First-principles data

double perovskite ReLuSr2O6; r²SCAN; largest on-site spin moment (sphere-integrated): 0.87 μ_B; altermagnetic stabilisation energy, min E_other − min E_AM: -44 meV per magnetic atom
C12H20Ca2CuN6O22 in No. 2; r2SCAN+U+rVV10; onset of opposite-spin states below the top of the valence band: 0.24 eV; onset of opposite-spin states above the bottom of the conduction band: 0.28 eV
Pd4Ca2Ge3Si in No. 115; r²SCAN; ⟨q_Bader⟩(Ca): 1.44 e; ⟨q_Bader⟩(Pd): -0.79 e; ⟨q_Bader⟩(Ge): 0.01 e; ⟨q_Bader⟩(Si): 0.28 e
VCrS3 in No. 148; r²SCAN; nearest-neighbour Cr–S distance: 2.38 Å; nearest-neighbour V–S distance: 2.42 Å
PdIrCo2 in No. 123; r²SCAN; spectral extent of optical hyperbolicity: 0.00 eV; average interband ε₂ between 800 and 2500 nm: 54
Ru9W2V in No. 123; r²SCAN; free-carrier plasma frequency: 7.05 eV; root-mean-square Fermi velocity: 5.45 ×10⁵ m/s; interconnect figure of merit ρλ: 5.98 ×10⁻¹⁶ Ω m²; lowest Drude plasma frequency: 6.56 eV; largest principal value of ω_p: 7.28 eV; best-axis ρλ: 5.53 ×10⁻¹⁶ Ω m²
ThLiKS3 in No. 63; r2SCAN+rVV10 shifted to the HSE06 gap; lowest photon energy with direct absorption coefficient α_dir ≥ 1 μm⁻¹: 4.04 eV; calculated absorption edge offset above E_g: 0.32 eV; lowest photon energy with direct absorption coefficient α_dir ≥ 10 μm⁻¹: 4.22 eV; 589 nm absorption coefficient due to k-conserving transitions: 0.00 per μm; ideal solar cell efficiency η (thickness L = 0.5 μm, direct absorption): 0.0 %
CrSrN3 in No. 63; r2SCAN + SOC; spin contribution to the magnetization: 0.17 T
Na2AgNiO4 in P2/m; r2SCAN+U; nearest-neighbour Ni–O distance: 1.93 Å; nearest-neighbour Ag–O distance: 2.00 Å; nearest-neighbour Na–O distance: 2.30 Å
MnCr2V in No. 216; r²SCAN; average Bader volume of V: 11.5 Å³; average Bader volume of Cr: 13.2 Å³; average Bader volume of Mn: 14.5 Å³
Ni20Fe3B6 in No. 225; r²SCAN; N_3d(E_F) of Fe in states/(eV·Fe atom): 0.48; N_3d(E_F) of Ni in states/(eV·Ni atom): 0.54; N_2p(E_F) of B in states/(eV·B atom): 0.22
RhNiBaSb2 in No. 119; r²SCAN; occupation n_5s per Sb atom: 1.7; band center ε_5s − E_F of occupied Sb states: -9.92 eV; occupation n_5p per Sb atom: 3.8; band center ε_5p − E_F of occupied Sb states: -3.43 eV
sodium hexafluoroniobate in No. 148; r²SCAN; average Bader volume of Na: 8.2 Å³; average Bader volume of Nb: 8.5 Å³; average Bader volume of F: 17.5 Å³
Tl3Ca2US6 in C2/m; r2SCAN+rVV10; magnetic moment per atom: 0.00 μB per atom
Ca3MgRh8 in R3m; r²SCAN; CIE L*: 86; CIE 1976 a* coordinate: 3; CIELAB b*: 5; CIELAB chroma C*: 5
rock-salt terbium monotelluride; r2SCAN+rVV10; real part of the dielectric constant at a wavelength of 633 nm: -2.3; ε″(633 nm): 3.0
RuBiY2O8 in No. 65; r²SCAN; magnetic moment per atom: 0.00 μB per atom
barium aluminum niobate in No. 225; r²SCAN; conduction-band density-of-states effective mass: 7.5 m_e; effective conduction band density of states (300 K): 5.1e+20 cm^-3; energy difference between the first and second conduction bands: 0.00 eV; effective mass of a hole (m*_h): 2.0 m_e; m*_DOS,h: 6.7 m_e; valence band effective density of states N_v at 300 K: 4.3e+20 cm^-3
AcUZrS6 in P-31c; r2SCAN+rVV10; average Bader volume of Ac: 25.8 Å³; average Bader volume of U: 18.2 Å³; average Bader volume of Zr: 12.5 Å³; average Bader volume of S: 31.2 Å³
Pt4Y3Si4 in No. 71; r²SCAN; unscreened intraband plasma energy: 3.84 eV; unscreened plasma energy (minimum over polarisation directions): 3.36 eV; lowest plasmon energy ħω_pl: 16.21 eV; plasmonic quality factor −ε_1/ε_2 at 633 nm: 0.12; opaque-surface solar absorptance α_sol: 46 %; visible light transmittance of a 10 nm film: 43 %
SnPt4La6 in No. 63; r²SCAN; principal component of the electric field gradient at the tin site: -8.66 ×10²¹ V/m²; tin electric field gradient (EFG) asymmetry parameter: 0.25
Yb2Si5N8 in No. 9; r²SCAN; energy above hull (E_hull): 1 meV/atom; cohesive energy (E_coh): 5.76 eV per atom; crystal density: 5.52 g/cm³; SOC-corrected formation energy: -1.367 eV per atom
Pt2TiAl in C2/m; r²SCAN; free-carrier plasma frequency: 4.10 eV; root-mean-square Fermi velocity: 5.26 ×10⁵ m/s; interconnect figure of merit ρλ: 16.7 ×10⁻¹⁶ Ω m²; lowest Drude plasma frequency: 1.95 eV; largest principal value of ω_p: 5.98 eV; best-axis ρλ: 8.53 ×10⁻¹⁶ Ω m²
In3PdBa4 in No. 25; r²SCAN; average Bader volume of Ba: 34.6 Å³; average Bader volume of Pd: 39.1 Å³; average Bader volume of In: 45.1 Å³